compound & case & method & remark & log10 k$_{fwd}$ (s⁻¹) at 200 °C & log10 k$_{fwd}$ (s⁻¹) at 300 °C & log10 k$_{fwd}$ (s⁻¹) at 400 °C & log10(k$_{rev}$/s⁻¹) at 300 °C, per site at unit coverages & log10 of the reactive sticking coefficient at 300 °C \\
\hline
reaction HMe-amd* → Me-amd* + H* on Ir(111) & HMe-amd: N,N'-dimethylacetamidine, Me-amd: N,N'-dimethylacetamidinate & harmonic transition-state theory on rev-vdW-DF2 & this method missed its lab check on barriers & 8.9 & 9.8 & 10.5 & 5.9 & 0.0 \\